When Lu5Sc3C6 in P1 is calculated with AM05 (remark: doubtful: it includes the strain energy of another functional's geometry), the formation energy per atom is -0.44 eV atom⁻¹.
We ran GGA-PBEsol on tetragonal WRb2ClBr5 in I4mm and found that its formation energy per atom is -1.21 eV atom⁻¹.
We ran HSE on hexagonal Rh3HfGe2 in P63/mmc (remark: doubtful: it includes the strain energy of another functional's geometry) and found that its formation energy per atom is -0.98 eV atom⁻¹.
We ran LDA on orthorhombic LiCN in Pnma (remark: doubtful: it includes the strain energy of another functional's geometry) and found that its formation energy per atom is -0.24 eV atom⁻¹. Experimentally, it has a formation enthalpy of -121 kJ/mol.
When monoclinic Pt3PdSi4 in Pm is calculated with MACE-MPA-0 (machine-learned potential), the formation energy per atom is -0.66 eV atom⁻¹.
When Cd2Zn4S2Te3Se in Cm is calculated with GGA-PBEsol, the formation energy per atom is -0.53 eV atom⁻¹.
When rhombohedral VZr2Ta3Hf3 in R3 is calculated with HSE (remark: doubtful: it includes the strain energy of another functional's geometry), the formation energy per atom is 0.14 eV atom⁻¹.
When orthorhombic HgCd4S4Se in Imm2 is calculated with r2SCAN+SOC (remark: doubtful: it includes the strain energy of another functional's geometry), the formation energy per atom is -0.70 eV atom⁻¹.
When monoclinic NiPdGe2 in P21/m is calculated with r²SCAN, the formation energy per atom is -0.33 eV atom⁻¹.
When tetragonal PtNiS2 in I4122 is calculated with r²SCAN, the formation energy per atom is -0.49 eV atom⁻¹.
We ran r²SCAN on Ca2Ni3CuSi2 in P3m1 and found that its formation energy per atom is -0.50 eV atom⁻¹.
When GaInO3 II is calculated with HSE, the formation energy per atom is -1.80 eV atom⁻¹.
When monoclinic Ta4HfCN3 in Cm is calculated with vdW-DF-cx (remark: doubtful: it includes the strain energy of another functional's geometry), the formation energy per atom is -1.23 eV atom⁻¹.
When monoclinic AgCl4 in C2/m is calculated with SOGGA11 (remark: doubtful: it includes the strain energy of another functional's geometry), the formation energy per atom is 0.02 eV atom⁻¹.
We ran r²SCAN on orthorhombic AlPtY in Pnma and found that its formation energy per atom is -1.26 eV atom⁻¹.
When monoclinic TaCaBa2O6 in C2/m is calculated with WC (remark: doubtful: it includes the strain energy of another functional's geometry), the formation energy per atom is -3.00 eV atom⁻¹.
When Hf6TiN7 in R-3m is calculated with GGA-PBEsol, the formation energy per atom is -1.87 eV atom⁻¹.
We ran SevenNet-0 (machine-learned potential) on orthorhombic U4B3C5 in Pmm2 and found that its formation energy per atom is -0.45 eV atom⁻¹.
We ran SOGGA on hexagonal La3CaTe4 in P63/mmc (remark: doubtful: it includes the strain energy of another functional's geometry) and found that its formation energy per atom is -1.52 eV atom⁻¹.
When orthorhombic AgRbO2 in Cmcm is calculated with r²SCAN, the formation energy per atom is -0.80 eV atom⁻¹.
When TaPtCu4 in F-43m is calculated with GGA-PBEsol, the formation energy per atom is -0.19 eV atom⁻¹.
When orthorhombic Cu5Pt2Co2 in Imm2 is calculated with GGA-PBEsol, the formation energy per atom is 0.00 eV atom⁻¹.
When monoclinic Nb3Ti3C2As2 in Cm is calculated with mBEEF (remark: doubtful: it includes the strain energy of another functional's geometry), the formation energy per atom is -0.83 eV atom⁻¹.
When tetragonal PdRh4Ta5 in P4/mmm is calculated with HSE (remark: doubtful: it includes the strain energy of another functional's geometry), the formation energy per atom is -0.56 eV atom⁻¹.
When hexagonal NiIr2Ti3Si3 in P-62m is calculated with GGA-PBEsol, the formation energy per atom is -0.83 eV atom⁻¹.
When orthorhombic Co2TiZrGe2 in Pmn21 is calculated with GGA-PBEsol, the formation energy per atom is -0.72 eV atom⁻¹.
We ran GGA-PBEsol on Sc2As in P-62m and found that its formation energy per atom is -1.02 eV atom⁻¹.
We ran r²SCAN on orthorhombic Bi2SeO6 in Ccce and found that its formation energy per atom is -1.09 eV atom⁻¹.
We ran r2SCAN+SOC on SrCa3Pt2Pd in R3m and found that its formation energy per atom is -0.77 eV atom⁻¹.
When hexagonal GaInPd2 in P63/mmc is calculated with rev-vdW-DF2 (remark: doubtful: it includes the strain energy of another functional's geometry), the formation energy per atom is -0.55 eV atom⁻¹.
We ran MACE-MPA-0+D3(BJ) (machine-learned potential) on KNaEuNbO5 in P4/nmm and found that its formation energy per atom is -2.65 eV atom⁻¹.
We ran SevenNet-0 (machine-learned potential) on Mn3FeIr12 in Im-3m and found that its formation energy per atom is -0.12 eV atom⁻¹.